Simulation summary

PBE run on InAl3O6 in R3, Zr substituting for Al (site 1 of 3), 1 in 12 (remark: doubtful) finished: cell spin magnetic moment = 0.399 Bohr magnetons, largest local spin magnetic moment μ_spin = 0.013 Bohr magnetons
r2SCAN run on TaNbP2 in No. 7 finished: volume per atom = 15.8 Å^3/atom
LDA run on BaAu5 in No. 191, neutral point defect v_Au (6-fold site), 36-atom cell finished: electronic DOS in a window of about ±0.4 eV centered on the Fermi energy = 0.377 states/eV per atom
PBEsol run on hcp rhodium (0001), 10.8 Å film finished: mean nearest-neighbour (NN) spacing = 2.648 Å, film thickness measured between the outermost atomic centers = 8.600 Å, minimum atomic pair distance r_min = 2.643 Å
PET-OMat-S (machine-learned potential) run on Cd4HgSSe4 in No. 160 finished: volume per atom = 29.3 Å^3/atom
B3LYP run on vacancy-ordered double perovskite cesium hafnium iodide finished: calculated largest Eg near the Fermi energy = 3.514 eV, calculated electronic gap between occupied and empty levels = 3.514 eV
PET-MAD-S 1.6 (machine-learned potential) run on CdHgZr2S6 in No. 155 finished: Debye temperature derived from elastic moduli = 300.4 K
LDA run on antimony arsenide (SbAs) in No. 160, (11-20) slab, 10.1 Å film finished: VBM depth below vacuum = 4.74 eV
PBE run on MgCuO3 in No. 148, neutral point defect v_O, 40-atom cell finished: calculated electronic gap between occupied and empty levels = 0.000 eV
LDA+U run on Cs2NaFeF6 (110) in No. 225, 12.3 Å film finished: net magnetic moment μ = 0.50 μ_B/atom
PET-OMat-S (machine-learned potential) run on Re2Ni4GaAl in C2/m finished: modulus of rigidity (Hill average) = 63.30 GPa, Young's modulus (Voigt–Reuss–Hill average) = 172.5 GPa
LDA run on WMo (010) in No. 65, 8.9 Å film finished: work function = 4.99 eV